- AlNi [#221], surface step running in the [010] direction on the (100) facet with aluminum termination, unreconstructed single-layer step, vicinal (501) surface, terrace width 14.3 Å, second most stable edge termination in PBEsol at mid-range chemical potentials, lowest-coordinated atom Al (CN 6), 0.5 excess Al atoms per period relative to bulk and terraces: r2SCAN+rVV10 on rescaled PBEsol geometries (remark: this method missed its lab check; may include a rearrangement that the flat terrace's cell can't make) step energy per repeat unit at the midpoint of the pure-element chemical potential limits 561 meV, formation energy per unit length of step edge (chemical potentials centered between the pure-element bounds) 196.5 meV/Å, step energy per repeat unit under Ni-rich conditions (Δμ_Ni = 0 relative to elemental Ni) 906 meV, step energy per repeat unit under Al-rich conditions (Δμ_Al = 0 relative to elemental Al) 217 meV
- TiN [Fm-3m], B step (close-packed, with a triangular microfacet) on the N-ended (111) surface, unreconstructed, one layer high, from the vicinal (331) surface with terraces 6.0 Å wide, lowest-energy edge termination in PBEsol at midway chemical potentials, whose least coordinated atom is N with 3 neighbours, with 0.67 fewer N atoms per period than the crystal and its terraces would have: LDA on rescaled PBEsol geometries (remark: the same calculation in r2SCAN+rVV10 missed its lab check; the unreconstructed terrace may be unstable against steps) step energy per repeat unit at the midpoint of the pure-element chemical potential limits -478 meV, formation energy per unit length of step edge (chemical potentials centered between the pure-element bounds) -161.6 meV/Å, step energy per repeat unit under Ti-rich conditions (Δμ_Ti = 0 relative to elemental Ti) -1930 meV, step energy per repeat unit under N-rich conditions (Δμ_N = 0 relative to elemental N) 974 meV
- WSi2, step along [001] on the (110) surface, C11b structure, unreconstructed, one layer high, from the vicinal (310) surface with terraces 4.5 Å wide: PBEsol (remark: the same calculation in r2SCAN+rVV10 missed its lab check) E_step per period along the step 1363 meV, formation energy per unit length of step edge 174.3 meV/Å
- Al [#225], open [11-2] step on the (111) surface, obtained from the unreconstructed stepped (354) surface with single-layer steps and 11.4 Å terraces: r2SCAN+rVV10 on rescaled PBEsol geometries (remark: this method missed its lab check) E_step per period along the step 512 meV, formation energy per unit length of step edge 105.0 meV/Å
- ScAl3, type A step (close-packed edge, {100}-type riser) between (111) terraces, L12 structure, unreconstructed, one layer high, from the vicinal (223) surface with terraces 11.6 Å wide, second lowest-energy edge termination in PBEsol at midway chemical potentials, whose least coordinated atom is Al with 7 neighbours, with 0.33 fewer Sc atoms per period than the crystal and its terraces would have: RPBE on rescaled PBEsol geometries (remark: the same calculation in r2SCAN+rVV10 missed its lab check) step energy per repeat unit at the midpoint of the pure-element chemical potential limits 751 meV, formation energy per unit length of step edge (chemical potentials centered between the pure-element bounds) 128.4 meV/Å, step energy per repeat unit under Al-rich conditions (Δμ_Al = 0 relative to elemental Al) 462 meV, step energy per repeat unit under Sc-rich conditions (Δμ_Sc = 0 relative to elemental Sc) 1041 meV
- MoSi2, [001] step on the (110) surface, C11b structure, unreconstructed, one layer high, from the vicinal (530) surface with terraces 9.0 Å wide: RPBE on rescaled PBEsol geometries (remark: the same calculation in r2SCAN+rVV10 missed its lab check) E_step per period along the step 1030 meV, formation energy per unit length of step edge 130.4 meV/Å
- CoSi2, type A step (close-packed edge, {100}-type riser) between (111) terraces, CaF2-type, no reconstruction, vicinal (113) with 5.4 Å wide terraces ending in a complete Si-Co-Si trilayer, step one trilayer high, lowest-energy edge (PBEsol, mid-range μ), minimum edge CN = 5 on Si, +1 Si per period vs. bulk plus terraces: LDA on rescaled PBEsol geometries (remark: the same calculation in r2SCAN+rVV10 missed its lab check) step energy per repeat unit at the midpoint of the pure-element chemical potential limits 930 meV, formation energy per unit length of step edge (chemical potentials centered between the pure-element bounds) 248.7 meV/Å, step energy per repeat unit under Co-rich conditions (Δμ_Co = 0 relative to elemental Co) 1391 meV, step energy per repeat unit under Si-rich conditions (Δμ_Si = 0 relative to elemental Si) 468 meV
- Rh [#225], [011] step on the (100) surface, obtained from the unreconstructed stepped (5 -1 1) surface with single-layer steps and 6.7 Å terraces: RPBE on rescaled PBEsol geometries (remark: the same calculation in r2SCAN+rVV10 missed its lab check) E_step per period along the step 163 meV, formation energy per unit length of step edge 59.9 meV/Å
- Ir [#225], [011] step on the (100) surface, obtained from the unreconstructed stepped (11 -1 1) surface with single-layer steps and 14.9 Å terraces: LDA on rescaled PBEsol geometries (remark: the same calculation in r2SCAN+rVV10 missed its lab check; not converged with the slab's thickness or the k-mesh) E_step per period along the step 223 meV, formation energy per unit length of step edge 82.4 meV/Å
- NiSi2, type A step (close-packed edge, {100}-type riser) between (111) terraces, fluorite structure, unreconstructed, Si-Ni-Si trilayer-terminated terraces, single-layer step, vicinal (112) surface, terrace width 8.8 Å, most stable edge termination in PBEsol at mid-range chemical potentials, lowest-coordinated atom 5-fold Si, stoichiometric: RPBE on rescaled PBEsol geometries (remark: the same calculation in r2SCAN+rVV10 missed its lab check) E_step per period along the step 625 meV, formation energy per unit length of step edge 161.5 meV/Å
- Ta [#229], [1-10] step on the (110) surface, obtained from the unreconstructed stepped (7 7 -2) surface with single-layer steps and 11.5 Å terraces: PBEsol (remark: the same calculation in r2SCAN+rVV10 missed its lab check) E_step per period along the step 916 meV, formation energy per unit length of step edge 197.3 meV/Å
- AlRu [#221], surface step running in the [011] direction on the (100) facet with aluminum termination, unreconstructed, one layer high, from the vicinal (3 -1 1) surface with terraces 6.3 Å wide, second lowest-energy edge termination in PBEsol at midway chemical potentials, whose least coordinated atom is Al with 4 neighbours, with 1 more Al atom per period than the crystal and its terraces would have: r2SCAN+rVV10 on rescaled PBEsol geometries (remark: this method missed its lab check) step energy per repeat unit at the midpoint of the pure-element chemical potential limits 2088 meV, formation energy per unit length of step edge (chemical potentials centered between the pure-element bounds) 495.4 meV/Å, step energy per repeat unit under Ru-rich conditions (Δμ_Ru = 0 relative to elemental Ru) 2789 meV, step energy per repeat unit under Al-rich conditions (Δμ_Al = 0 relative to elemental Al) 1388 meV
- W [#229], [001] step on the (110) surface, obtained from the unreconstructed stepped (750) surface with single-layer steps and 13.4 Å terraces: RPBE on rescaled PBEsol geometries (remark: the same calculation in r2SCAN+rVV10 missed its lab check) E_step per period along the step 853 meV, formation energy per unit length of step edge 266.8 meV/Å
- Cu [#225], open [11-2] step on the (111) surface, obtained from the unreconstructed stepped (243) surface with single-layer steps and 7.6 Å terraces: RPBE on rescaled PBEsol geometries (remark: the same calculation in r2SCAN+rVV10 missed its lab check) E_step per period along the step 461 meV, formation energy per unit length of step edge 102.4 meV/Å
- Mo [#229], [0-11] step (for a miscut toward (100)) on the (211) surface, obtained from the unreconstructed stepped (12 5 5) surface with single-layer steps and 15.3 Å terraces: PBEsol (remark: the same calculation in r2SCAN+rVV10 missed its lab check; depends on the convention for the terraces' area, here their perpendicular projection) E_step per period along the step 465 meV, formation energy per unit length of step edge 105.1 meV/Å
- Ru [#194], open [1-100] step on the (0001) surface, unreconstructed monatomic steps, vicinal (11-26) surface, terrace width 4.0 Å, averaged over the two alternating steps: LDA on rescaled PBEsol geometries (remark: the same calculation in r2SCAN+rVV10 missed its lab check) E_step per period along the step 1314 meV, formation energy per unit length of step edge 283.6 meV/Å